When tetragonal BaAg2AlSe4 [I-42m, No. 121] is calculated with MS0, the density of states within about 0.2 eV of the Fermi level is 0.353 states/eV per atom.
We ran MACE-MPA-0 (machine-learned potential) on TiPdGe [Pnma] (-1.5% biaxial strain in the (100) plane) and found that its energy relative to the unstrained cell is 5.384 meV/atom and its mean in-plane stress, positive in tension is -3.739 GPa.
When HfPt2S2Se4 [P3m1] (-0.8% biaxial strain in the (0001) plane) is calculated with HSE06+D3, the lattice constant a is 3.631 Å, the lattice constant c is 17.14 Å, the density is 8.046 g/cm³, the mean distance to the nearest neighbour is 2.491 Å, the shortest distance from Pt to its first shell of neighbours is 2.407 Å and the longest distance from Pt to its first shell of neighbours is 2.483 Å.
We ran r2SCAN meta-GGA on CoCu4In [F-43m] (-0.8% biaxial strain in the (001) plane) (remark: doubtful: the cells may be in different spin or electronic states, so their differences needn't come from the stated change) and found that its density is 8.936 g/cm³, its mean distance to the nearest neighbour is 2.515 Å, its shortest distance from In to its first shell of neighbours is 2.814 Å, its longest distance from In to its first shell of neighbours is 2.957 Å and its strain normal to the (001) plane is 2.439 %.
When rhombohedral Cu3AgAl4O8 [R-3m, No. 166] is calculated with r2SCAN meta-GGA, the elastic constant C13 is 85.74 GPa, the elastic constant C33 is 573.3 GPa, the elastic constant C44 is 35.92 GPa, the Poisson's ratio (Hill average) is 0.305, the longitudinal speed of sound in a polycrystal is 7.340 km/s and the transverse speed of sound in a polycrystal is 3.885 km/s.
When tetragonal SrHfSe3 [I4/mcm, No. 140] is calculated with r2SCAN meta-GGA, the hole mass (harmonic mean over directions) is 0.260 m_e.
When orthorhombic Sc3In2N5 [Immm, No. 71] is calculated with r2SCAN meta-GGA, the volume is 11.9 Å³ per atom.
When orthorhombic CdZn5 [Cmmm, No. 65] is calculated with r2SCAN meta-GGA, the reflectance at 589 nm is 93.89 %, the refractive index at 589 nm is 0.488, the extinction coefficient at 589 nm is 5.450, the refractive index at 193 nm is 0.157 and the extinction coefficient at 193 nm is 1.855.
When tetragonal PuB6 [P4/mmm, No. 123] is calculated with HISS, the density of states within about 0.4 eV of the Fermi level is 0.149 states/eV per atom and the largest spin moment on one atom is 5.292 μB.
We ran PBEsol+DMFT on hexagonal Co2Al3 [P63/mmc, No. 194] (pressurized to 6 GPa) and found that its largest lasting moment of a d shell in the paramagnet is 0.191 μB, its largest instantaneous moment of a d shell is 1.330 μB and its mass enhancement of the quasiparticles is 1.345.
We ran DFT (PBEsol) on rhombohedral PbSnMg2Se4 [R3m, No. 160] and found that its computed smallest direct gap is 0.383 eV.
When monoclinic Pb2SeTe [Cm, No. 8] is calculated with rev-vdW-DF2, the hole mass (harmonic mean over directions) is 0.180 m_e and the median energy of the optical transitions is 2.216 eV.
When ZnS (zinc-blende, F-43m) at ambient pressure is measured, the band gap is 3.67 eV (298 K, direct, optical absorption). When trigonal ZnS [P3m1, No. 156] (pressurized to 4 GPa) is calculated with HSE06 hybrid DFT, the computed band gap is 3.51 eV.
When orthorhombic Ga3AlPSb3 [Pmm2, No. 25] is calculated with r2SCAN meta-GGA, the volume is 26.6 Å³ per atom.
We ran MACE-MPA-0 (machine-learned potential) on rhombohedral W4Cr9 [R-3m, No. 166] (remark: without LO-TO splitting) and found that its top optical phonon is 231 cm⁻¹.
We ran SevenNet-0+D3(BJ) (machine-learned potential) on monoclinic Ba2LaNbO6 [C2/m, No. 12] and found that its energy of formation is -3.09 eV per atom.
Experiment gives unstrained HgSe (F-43m) a refractive index of 3.46 (at 589 nm). When cinnabar-type HgSe [P3221] (+3.6% shear strain between [11-20] and [1-100]) is calculated with DFT-LDA, the onset of strong absorption (10 per μm) is 1.886 eV, the reflectance at 589 nm is 46.62 %, the refractive index at 589 nm is 4.925, the extinction coefficient at 589 nm is 1.343, the refractive index at 193 nm is 1.147 and the extinction coefficient at 193 nm is 1.615.
When Cu2CdTiSeS3 [P1] is calculated with r2SCAN meta-GGA, the density is 4.598 g/cm³, the mean distance to the nearest neighbour is 2.334 Å, the lattice constant a is 5.497 Å, the lattice constant b is 5.539 Å, the lattice constant c is 6.716 Å and the mean distance from the Ti site to its 4 nearest neighbours is 2.330 Å.
We ran r2SCAN meta-GGA on trigonal YLuAl2O6 [P-3m1, No. 164] (ε_[1-100] = +1%, uniaxial) and found that its mean transverse strain is -0.314 %.
When rhombohedral Ba2SrLu4O9 [R32, No. 155] (pressurized to 15 GPa) is calculated with r2SCAN meta-GGA, the volume is 14.5 Å³ per atom.
When trigonal Ba3NbFe2S9 [P-3m1, No. 164] is calculated with HSE06 hybrid DFT, the net moment is 0.67 μB per atom.
We ran SCAN+rVV10 on NbRh2Co [P4/mmm] and found that its density of states within about 0.2 eV of the Fermi level is 0.545 states/eV per atom and its mean Fermi velocity is 4.571 10⁵ m/s.
We ran optB86b-vdW on rhombohedral BiPTe3 [R3m, No. 160] (remark: doubtful: it includes the strain energy of another functional's geometry) and found that its energy of formation is 0.01 eV per atom.
We ran DSH on monoclinic C4H10N4O2 [P21/c, No. 14] and found that its computed smallest direct gap is 7.993 eV.